Simulation summary

With HSE06, we obtain for tetragonal PdIr₂Zr (P4/mmm) an average DOS within approximately ±0.4 eV of the Fermi level of 0.502 states/eV per atom.
With HSE06, we obtain for orthorhombic Sc₂CsF₇ (Cmmm) a theoretical maximum gap around the Fermi energy of 7.931 eV and a theoretical energy gap between occupied and unoccupied states of 7.931 eV.
With GGA-PBEsol, we obtain for the (101̄0) hexagonal Al₃IrHf₃Si₂ surface (P6̄2m) (17.0 Å film) a work function Φ of 3.66 eV.
Calculations on hexagonal V₃C₂Si (P6₃/mmc) with r²SCAN yield a unit-cell edge length a of 2.921 Å and a length of lattice vector c of 16.96 Å.
Calculations on tetragonal RuCu₃Ni₂Pt₂ (I4mm) with GGA-PBEsol yield an energy of mixing ΔE_mix (reference states: PtNiCu₂ and PtNiRu₂, both in space group P4mm) of 118.4 meV per atom, a νH of 0.330, a longitudinal sound velocity vl (polycrystalline) of 5.050 km/s, a speed of sound (shear waves, polycrystal) of 2.547 km/s and a Debye temperature derived from elastic moduli of 367.6 K.
Calculations on the F_O defect (site 1 of 4) in orthorhombic VTiNb₂O₈ (Imm2) (1 in 24) with r²SCAN+rVV10 (remark: doubtful: it includes the strain energy of another functional's geometry) yield a substitution energy E_sub of -0.23 eV.
Calculations on Bi substituting for Se (next to 3 Cd and 1 Ga) in AgCd2GaS2Se2 (Cm) (1 in 8) with r²SCAN+D3(BJ)-ATM (remark: doubtful: the moment doesn't fit the electron count, so bands are partly filled on this k-mesh) yield a net μ_spin per cell of 0.765 Bohr magnetons and a maximum spin magnetic moment on a single atom of 0.205 Bohr magnetons.
Calculations on hexagonal Ta₂BP (P6₃/mmc) with HSE06 yield a theoretical bandgap of 0.00 eV.